Calculated properties

Task: estimate the DFT-LDA result for the neutral point defect Hf(i) in HfO2 (hafnium oxide) in #137 (biaxially strained by +2.25% in the (001) plane, supercell of 24 atoms, hafnium-rich) (remark: doubtful).
Answer: formation energy 2.97 eV

Task: estimate the PBEsol+U result for HfZrTi2O8 in Pmmm (remark: doubtful: it includes the strain energy of another functional's geometry).
Answer: energy of mixing from ZrTiO4 and HfTiO4 in the Pmmm structure -0.245 meV/atom